At the DFT (r2SCAN) level, Zr5Mo (C2/m) shows a volume of 21.8 Å^3/atom.
At the PET-OMAD-S+D3(BJ) (machine-learned potential) level, BeZn3Te4 (P3m1) shows a volume of 25.6 Å^3/atom.
According to SevenNet-0 (machine-learned potential), Cu2CdHfSe2Te2 (Fmm2) has a volume of 27.9 Å^3/atom.
At the PET-OMat-S (machine-learned potential) level, MgZn3S2Te2 (C2) (+0.8% uniaxial strain along [100]) shows a volume of 25.5 Å^3/atom.
At the DFT (PBEsol) level, Sc2TlO4F (C2/m) shows a volume of 11.3 Å^3/atom.
At the DFT (PBEsol) level, TaTiCN (Pmm2) shows a volume of 10.5 Å^3/atom.
At the hybrid DFT (HSE06) level, Li2HgSnSeTe3 (Cm) (+2.4% uniaxial strain along [010]) shows a volume of 31.3 Å^3/atom.
At the optB86b-vdW level, SbB3N4 (P-4m2) shows a volume of 8.3 Å^3/atom.
At the HSEsol level, Nb2MoZn (P4/mmm) shows a volume of 16.0 Å^3/atom.
At the DFT (PBEsol) level, Lu2In2GaN5 (R-3m) shows a volume of 12.1 Å^3/atom.
According to DFT (PBEsol), Pd3Al2 (I4/mmm) has a volume of 14.1 Å^3/atom.
At the DFT (r2SCAN) level, LaRh2Pt3 (Cmmm) shows a volume of 18.1 Å^3/atom.
At the DFT (r2SCAN) level, ordered Cd0.8Hg0.2Se0.4Te0.6 (R3m) shows a volume of 32.7 Å^3/atom.
At the PET-OMAD-S (machine-learned potential) level, LiScSe2 (R-3m) shows a volume of 19.9 Å^3/atom.
According to DFT (LDA), CoPtSi4 (P4/mmm) has a volume of 13.9 Å^3/atom.
At the DFT (r2SCAN) level, GaO (Imm2) shows a volume of 15.4 Å^3/atom.
According to vdW-DF, V5Cu (Cmmm) has a volume of 13.8 Å^3/atom.
According to HISS, Ta2WO8 (Cm) has a volume of 13.6 Å^3/atom.
According to DFT (r2SCAN), Li2PtSb (F-43m) has a volume of 15.7 Å^3/atom.
According to DFT (PBEsol), Sr2PdPtO6 (P312) has a volume of 15.1 Å^3/atom.
At the vdW-DF level, Cu7Si (Fm-3m) shows a volume of 12.7 Å^3/atom.
According to DFT (r2SCAN), Si3GeSn2 (Imm2) has a volume of 25.1 Å^3/atom.
According to DFT (PBEsol), CaYB2O6 (R-3) has a volume of 12.1 Å^3/atom.
According to PET-OMat-S+D3(BJ) (machine-learned potential), MgZn6Se6Te (R3m) has a volume of 23.9 Å^3/atom.
According to DFT (LDA), Pb3GeS4 (Amm2) has a volume of 22.7 Å^3/atom.
At the DFT (PBEsol) level, MgGa2GeO6 (R3) shows a volume of 9.7 Å^3/atom.
According to DFT (LDA), ordered PbSi0.5Ge1.5 (Cm) (at 6 GPa) has a volume of 23.8 Å^3/atom.
At the MACE-MPA-0 (machine-learned potential) level, Nb7Au (P4/mmm) (at 4 GPa) shows a volume of 17.8 Å^3/atom.
At the DFT (PBEsol) level, LiNaGeF6 (P312) shows a volume of 12.2 Å^3/atom.
According to r²SCAN+SOC, Hf2ZrTaSi2 (Fmm2) has a volume of 18.0 Å^3/atom.
According to DFT (r2SCAN), monoclinic Cu2GeS3 (Cc) (+1.6% uniaxial strain along [001]) has a volume of 18.4 Å^3/atom.
At the HISS level, Ta3Mn3Ir3Al2Tl (Imm2) (-0.75% biaxial strain in the (001) plane) shows a volume of 14.4 Å^3/atom.